Simulation summary

At the r2SCAN+rVV10 with HSE06 band edges level, F4̄3m CuBr(100) with an I4/mcm SrS₂(112) overlayer shows a valence band offset ΔEv (positive if lower in CuBr) of 0.03 eV and a conduction band offset ΔEc (positive if lower in CuBr) of 0.22 eV. According to DFT (r2SCAN), a crystalline Ir₃Ta/amorphous Al₂O₃ stack (remark: a learned potential made the glass) has a Φm,vac (separated metal slab) of 4.689 eV and a rigid work of separation of 2.768 J/m². According to DFT (r2SCAN), a Cd₃Co/amorphous HfO₂ stack (remark: a learned potential made the glass) has a Φm,vac (separated metal slab) of 3.920 eV and a rigid work of separation of 0.634 J/m². At the DFT (r2SCAN) level, a Pt₃Ir/amorphous HfO₂ stack (remark: a learned potential made the glass; this method failed a lab check: effective work function on HfO₂) shows an effective metal work function of 4.995 eV. According to r2SCAN+rVV10, La(111) in contact with PtSi(011) (MnP type) has an interfacial distance of 1.90 Å. According to HSE06 + SOC, In0.25Ga0.75As0.625P0.375/In0.3125Ga0.6875As on In0.6875Ga0.3125P(001) has a conduction band offset ΔEc (positive if lower in In₀.₂₅Ga₀.₇₅As₀.₆₂₅P₀.₃₇₅) of -0.250 eV, a valence band offset ΔEv (positive if lower in In₀.₃₁₂₅Ga₀.₆₈₇₅As) of -0.146 eV, a calculated band gap Eg of In₀.₂₅Ga₀.₇₅As₀.₆₂₅P₀.₃₇₅ of 1.218 eV and a calculated band gap Eg of In₀.₃₁₂₅Ga₀.₆₈₇₅As of 0.822 eV. At the r2SCAN with hybrid band edges level, GaN with an amorphous P₀.₇Sc₀.₃O₂.₂ overlayer (remark: a learned potential made the glass) shows a valence-band offset ΔEv (barrier for holes) of 1.305 eV. At the r2SCAN with HSE06 band edges level, ScP on AlGaN₂(0001̄) (remark: this method failed its lab check) shows a Schottky barrier Φn of 0.60 eV and a Schottky barrier Φp of 3.58 eV. According to r2SCAN+rVV10 with HSE06 band edges, Pn-3m Ag2O(100) on Fm-3m BaSe(100) has a valence band offset ΔEv (positive if lower in BaSe) of -0.16 eV and a conduction band offset ΔEc (positive if lower in BaSe) of -1.80 eV. At the r2SCAN with HSE06 band edges level, CoSi₂ on Si(110), with In segregation (remark: this method failed its lab check) shows a Schottky barrier Φn of 0.59 eV and a Schottky barrier Φp of 0.53 eV. According to r2SCAN+rVV10 with HSE06 band edges, Ag(001) in contact with LiF(001) (rock salt type) has a Schottky barrier Φn of 5.93 eV. According to r2SCAN+rVV10 with HSE06 band edges, F-43m SiGe(110) on P-4m2 AlGaAs2(100) [zincblende (110)], fit 3 (remark: this method missed its lab check) has a valence band offset ΔEv (positive if lower in AlGaAs₂) of 0.51 eV and a conduction band offset ΔEc (positive if lower in AlGaAs₂) of -0.23 eV. According to DFT (r2SCAN), Nb₃Ga₂ on Si(100) has an interfacial energy σ of 1.20 J/m². At the r2SCAN+rVV10 level, Pnma Ru₂Si(001)/Pm3̄m PbTiO₃(100) (remark: this method failed a lab check: work of separation) shows a separation work of 1.53 J/m². At the r2SCAN with hybrid band edges level, Ge with an amorphous Al₀.₈Mg₀.₂O₁.₄ overlayer (remark: a learned potential made the glass; this method failed its lab check) shows a conduction-band offset ΔEc (barrier for electrons) of 2.925 eV and a valence-band offset ΔEv (barrier for holes) of 3.44 eV. According to r2SCAN with hybrid band edges, GaN with an amorphous In₀.₅Y₀.₅O₁.₂₉N₀.₁₄ overlayer (remark: a learned potential made the glass; this method failed a lab check: barrier for electrons) has a conduction-band offset ΔEc (barrier for electrons) of -0.467 eV.